DFT results

formula	symmetry	theory	result
C15H8ClN2O3Re	C2/m, No. 12	r2SCAN+rVV10	electron occupation of the 2p subshell per nitrogen atom 3.6; occupied N 2p band centre relative to the VBM -5.43 eV; electron occupation of the 1s subshell per hydrogen atom 0.7; occupied H 1s band centre relative to the VBM -6.15 eV; electron occupation of the 5d subshell per rhenium atom 5.7; occupied Re 5d band centre relative to the VBM -2.27 eV
rubidium platinum phosphide (RbPtP)	P-6m2, No. 187	r2SCAN+rVV10	color coordinate L* 82; CIELAB a* -6; CIELAB b* 4; chroma in the CIE L*a*b* colour space 7
CH3Cl3Sn	Pnma, No. 62	r2SCAN with spin–orbit coupling	magnitude of the valence-band spin splitting 0.00 meV; spin-splitting parameter α of the valence band 0.00 eV Å; conduction-band spin splitting 0.00 meV; conduction-band spin-splitting coefficient α 0.00 eV Å
MnFeRu2	Imm2	r²SCAN	first-neighbor distance r(Fe–Ru) 2.56 Å; first-neighbor distance r(Mn–Ru) 2.60 Å
potassium osmium oxide (K2OsO4)	C2/m, No. 12	r²SCAN	Os-projected spin moment magnitude from a calculation with spin-orbit coupling 0.66 μ_B; O-projected spin moment magnitude from a calculation with spin-orbit coupling 0.18 μ_B
Pd8Sn2Bi intermetallic	Immm, No. 71	r²SCAN	electron occupation of the 6s subshell per bismuth atom 1.7; bismuth 6s band centre (filled states only, Fermi level at zero) -11.57 eV; electron occupation of the 6p subshell per bismuth atom 3.1; bismuth 6p band centre (filled states only, Fermi level at zero) -4.36 eV
MgCrO4·5H2O	P-1	HSE	calculated direct gap Eg^dir 4.61 eV; calculated band gap including spin-orbit coupling 4.56 eV
tantalum manganese aluminum boride (Ta2Mn5AlB2)	P4/mbm, No. 127	r²SCAN	size of the Al NMR quadrupolar coupling CQ 0.831 MHz; highest nuclear quadrupole resonance frequency of aluminum 0.249 MHz; zz component of the B electric-field-gradient tensor in its principal axis system -0.53 ×10²¹ V/m²; η of the EFG at B 0.01; size of the B NMR quadrupolar coupling CQ 0.516 MHz; highest nuclear quadrupole resonance frequency of boron 0.258 MHz
strontium yttrium copper selenide (SrYCuSe3)	Pnma, No. 62	r2SCAN with spin–orbit coupling	magnitude of the valence-band spin splitting 0.00 meV; spin-splitting parameter α of the valence band 0.00 eV Å; conduction-band spin splitting 0.00 meV; conduction-band spin-splitting coefficient α 0.00 eV Å
C13H17BrO3	P21, No. 4	r2SCAN with spin–orbit coupling	r²SCAN energy gap with spin-orbit interaction 3.28 eV
CsSnBrF2	Cm, No. 8	r2SCAN+rVV10	mean Bader basin volume V_Bader of Cs 35.4 Å3; mean Bader basin volume V_Bader of Sn 24.5 Å3; mean Bader basin volume V_Bader of Br 40.1 Å3; mean Bader basin volume V_Bader of F 16.5 Å3
La2AlSn intermetallic	Amm2, No. 38	r²SCAN	450 nm reflectance 48 %; 550 nm reflectance 48 %; 633 nm reflectance 45 %; 650 nm reflectance 45 %
V2RhPd	P4/mmm	r²SCAN	maximum ρλ over the transport axes 11.8 ×10⁻¹⁶ Ω m²
indium neptunium bromide (In2NpBr8)	C2/m, No. 12	r2SCAN+rVV10	magnetic polarization J 0.086 T
LaScCo4B4	P4/mmm	r²SCAN	maximum ρλ over the transport axes 23.0 ×10⁻¹⁶ Ω m²
cesium copper bromide (Cs3CuBr5)	Ibam, No. 72	r2SCAN+rVV10	energy above the convex hull 22 meV atom⁻¹; E_coh per atom 3.06 eV per atom; crystal density 4.22 g/cm³
strontium iron fluoride (Sr2FeF6)	P21/c, No. 14	r2SCAN+U shifted to the HSE06 gap	E_onset (direct absorption, α = 1/μm) 7.00 eV; calculated absorption onset energy minus bandgap 2.69 eV; E_onset (direct absorption, α = 10/μm) 8.32 eV; direct-transition absorption coefficient α(589 nm) 0.00 per μm; η_max of an ideal 0.5 μm thick solar cell (direct transitions only) 0.0 %
farringtonite-type Co3(PO4)2	-	HSE	calculated bandgap 4.74 eV
Cs3RbMg2Br8	P-3m1	r2SCAN+rVV10	splitting of the top two valence bands 0.00 eV
NaP4N7	C2/c	r²SCAN	splitting of the top two valence bands 0.15 eV
K5AuO2I2	Pbam, No. 55	r2SCAN+rVV10 shifted to the HSE06 gap	E_onset (direct absorption, α = 1/μm) 3.83 eV; calculated absorption onset energy minus bandgap 0.37 eV; E_onset (direct absorption, α = 10/μm) 4.54 eV; direct-transition absorption coefficient α(589 nm) 0.00 per μm; η_max of an ideal 0.5 μm thick solar cell (direct transitions only) 0.4 %
radium cerium sulfide (Ra2CeS4)	Pbam, No. 55	r2SCAN+rVV10	b-axis hole effective mass 2.3 mₑ; hole effective mass along [001] 3.1 mₑ; mh* along a 4.5 mₑ
copper zinc germanide (Cu8Zn2Ge)	C2/m, No. 12	r²SCAN	dNN(Cu–Cu) 2.50 Å; first-neighbor distance r(Cu–Zn) 2.50 Å; first-neighbor distance r(Cu–Ge) 2.54 Å
β-Eu2SiO4	-	r2SCAN shifted to the HSE06 gap	calculated absorption onset energy minus bandgap 0.49 eV; E_onset (direct absorption, α = 10/μm) 3.33 eV; direct-transition absorption coefficient α(589 nm) 0.00 per μm; η_max of an ideal 0.5 μm thick solar cell (direct transitions only) 6.3 %